With r²SCAN, we obtain for the (11-20) surface of Sc4HfAl2 [R-3m] (9.6 Å film) an electron work function of 3.61 eV.

With HISS, we obtain for a (111)-oriented surface of yttrium aluminum carbide Y6Al2C [Fm-3m] (11.1 Å thin film) an electron work function of 3.71 eV.

Calculations on the (110) surface of WRu3CoSi5 [P4mm] (8.2 Å film) with PBEsol (remark: doubtful: the k-mesh, or the interpolation on it, may be too coarse) yield an electron work function of 4.89 eV.

Calculations on the (10-11) surface of GaGeSb [R-3m] (14.5 Å film) with HSE06 yield an electron work function of 4.60 eV.

With r²SCAN, we obtain for a (100)-oriented surface of scandium manganese gallium carbide Sc2Mn2Ga2C [C2/m] (8.7 Å thin film) an electron work function of 4.05 eV.

With v2-sregTM, we obtain for a (110)-oriented surface of titanium tantalum carbide Ti4Ta2C5 [C2/m] (13.3 Å thin film) an electron work function of 3.15 eV.

With PBEsol, we obtain for a (110)-oriented film of Rh-Ni compound Rh5Ni (≈8-Å-thick layer, film plane {100} in the underlying cubic frame) an electron work function of 5.22 eV.

With HSE06, we obtain for a (110)-oriented surface of ordered Hf1.5Zr0.5Pd [P4mm] (9.3 Å thin film) an electron work function of 3.73 eV.

With SCAN+rVV10, we obtain for the (110) surface of MoCu [P4/mmm] (9.0 Å film) an electron work function of 4.39 eV.

Calculations on a (10-11)-oriented surface of Fe-Ni compound FeNi6 [R-3] (8.2 Å thin film) with r²SCAN yield an electron work function of 4.44 eV.

With r2SCAN+D3(BJ), we obtain for a (110)-oriented surface of Y-Ag-Zn compound Y3AgZn2 [P4/mmm] (7.5 Å thin film) an electron work function of 3.54 eV.

Calculations on a (10-10)-oriented surface of Y-Cu-Pb compound YCuPb [P63mc] (11.8 Å thin film) with r²SCAN yield an electron work function of 4.40 eV.

Calculations on a (110)-oriented surface of Y-Sc-Rh-Pt compound YScRhPt [P4mm] (11.7 Å thin film) with LDA yield an electron work function of 3.88 eV.

With PBEsol, we obtain for a (101)-oriented surface of tungsten boride W3B2 [P4/mbm] (9.7 Å thin film) an electron work function of 4.33 eV.

Calculations on a (001)-oriented surface of Ta-W-Mo compound Ta6WMo5 [Immm] (13.5 Å thin film) with HSE06 yield an electron work function of 4.72 eV.

Calculations on the (11-20) surface of Sc2SbTe [R-3m] (4.1 Å film) with TASK yield an electron work function of 3.09 eV.

With PBEsol, we obtain for a (110)-oriented surface of Ta-Pt compound TaPt [P4/mmm] (5.9 Å thin film) an electron work function of 4.58 eV.

Calculations on a (100)-oriented surface of silver copper tin selenide Ag2CuSnSe4 [I-42m] (8.5 Å thin film) with PBEsol yield an electron work function of 4.99 eV.

Calculations on a (101) film of Au2In (about 9 Å thick, with Cu for the outermost In) with r²SCAN yield an electron work function of 5.19 eV.

Calculations on a (11-20)-oriented film of nickel fluoride NiF3 (thickness ~10 Å, Br replacing the outermost F atoms) with r²SCAN yield an electron work function of 6.20 eV.

With r²SCAN, we obtain for a (11-20)-oriented surface of V-Pd-Au compound VPd2Au [R3m] (6.9 Å thin film) an electron work function of 4.55 eV.

Calculations on a (11-20)-oriented surface of Si4C [R-3m] (7.0 Å thin film) with vdW-DF3-opt2 yield an electron work function of 4.69 eV.

With r²SCAN, we obtain for a (100)-oriented film of Sr-Mg-Ag compound SrMgAg (film thickness ~8 Å, plane indexed on the ordered lattice) an electron work function of 3.38 eV.

With WC, we obtain for a (100)-oriented surface of lithium vanadium fluoride LiVF4 [Cmmm] (9.6 Å thin film) an electron work function of 6.89 eV.